Relaxed structures from a DFT study of the gas-phase insertion Ta(CH3)3Cl2 + SiHCl → Ta(SiHCl2)(CH3)3Cl

They can include metastable forms and fragments. Learned potentials proposed many of the starting structures.

A free molecule (3 C, 3 Cl, 10 H, 1 Si and 1 Ta atoms, singlet), relaxed in ωB97X-D3(BJ):
18
pbc="F F F"
Ta -0.756 0.199 -0.187
C 0.153 2.121 -0.346
H -0.379 2.829 0.314
H 0.073 2.49 -1.383
H 1.216 2.098 -0.058
C -0.622 0.195 1.975
H -1.341 -0.555 2.352
H -1.034 1.194 2.222
H 0.319 0.065 2.527
C 0.108 -0.532 -2.013
H -0.438 -1.441 -2.321
H 1.182 -0.729 -2.124
H -0.181 0.281 -2.712
Cl -3.007 0.062 -0.564
Cl 0.996 -3.425 -0.679
Si 0.686 -1.783 0.54
H 0.569 -2.393 1.886
Cl 2.456 -0.676 0.571

The reactants' complex (3 C, 3 Cl, 10 H, 1 Si and 1 Ta atoms, singlet), relaxed in ωB97X-D3(BJ):
18
pbc="F F F"
Ta -0.183 -0.344 0.19
C 1.86 -0.345 0.799
H 2.456 0.198 0.044
H 2.16 -1.409 0.792
H 2.087 0.084 1.786
C -1.931 0.793 0.776
H -2.098 1.736 0.232
H -2.787 0.123 0.57
H -1.928 1.014 1.855
C -0.438 -1.821 -1.362
H -1.406 -1.682 -1.874
H 0.355 -1.759 -2.125
H -0.423 -2.826 -0.914
Cl -0.134 1.04 -1.921
Cl -0.741 -1.835 1.844
Si 0.336 2.741 -0.467
H 0.402 1.5 0.573
Cl 2.413 2.791 -0.799
